Simulation summary

| compound | symmetry | theory | remark | relative total energy (Ia-3 phase taken as zero) [meV per atom] |
|---|---|---|---|---|
| In2 O3 | Pnma | LDA (VWN) | doubtful: it includes the strain energy of another functional's geometry | 216.1 |
| A-type Y<sub>2</sub>O<sub>3</sub> | P-3m1 | DFT (LDA) | doubtful: it includes the strain energy of another functional's geometry | 36.35 |
| monoclinic Lu<sub>2</sub>O<sub>3</sub> | C2/m | SevenNet-l3i5 (machine-learned potential) | - | 57.18 |
| open-framework Si (Si24) | - | DFT (PBEsol) | - | -26.05 |
| hexagonal La2O3 | P-3m1 | MACE-MPA-0 (machine-learned potential) | - | 26.21 |